Compound & System & Method & Remark & ⁶⁹Ga isotropic hyperfine coupling [MHz] & Ga-69 dipolar hyperfine constant A_dip (A∥ = A_iso + 2A_dip) [MHz] \\
\hline
hexagonal GaN & complex formed by Mn on the Ga site and As on the N site, charge +1, spin 3/2, about Cs symmetry, nucleus: Ga with 4 N at 1.94 to 1.98 Å, 3.29 Å from the atom with the most spin, mean of 2 alike & hybrid DFT (HSE06) & the isotropic part lacks core polarization & 29.4 & 1.65 \\